Calculated properties

[r2SCAN] monoclinic Ag2In2Se3S (space group Pc): electron effective mass = 0.09 m₀
[HISS] tetragonal AcZnPO (space group P4/nmm): electron effective mass = 0.25 m₀
[LDA] MgCdTeS (space group Cm): electron effective mass = 0.14 m₀
[r2SCAN] monoclinic Sc2InGa4AlAs8 (space group Pm): electron effective mass = 0.09 m₀
[MN12-L] Cu2AlGaBr8 (space group C2): electron effective mass = 0.38 m₀
[r2SCAN] IrSbTe (space group P213): electron effective mass = 1.05 m₀
[HSE06] triclinic Sn5GeSi6N16 (space group P1): electron effective mass = 0.36 m₀
[TASK] monoclinic In3GaSe4 (space group Cm), two-dimensional crystal, 2-layer slab: electron effective mass = 0.21 m₀
[rev-vdW-DF2] Ge6TeSe2S3 (space group P1) (remark: doubtful): electron effective mass = 0.31 m₀
[r²SCAN-L] monoclinic InAl5Se5S (space group Cm) (remark: doubtful): electron effective mass = 0.49 m₀
[LDA] K2Li2TiS4 (space group P1) (remark: doubtful): electron effective mass = 4.77 m₀
[GFN1-xTB (tight binding)] tetragonal LiCuAg2Cl4 (space group I-42m): electron effective mass = 0.94 m₀
[r2SCAN] Al3GaP2Sb2 (space group Pm): electron effective mass = 0.18 m₀
[HSE06] monoclinic Na2AlScSe4 (space group P2/m): electron effective mass = 0.39 m₀
[TASK] monoclinic MgZnGa4Se6Te2 (space group C2): electron effective mass = 0.24 m₀
[r2SCAN] MgZn2HgSTe3 (space group Amm2): electron effective mass = 0.08 m₀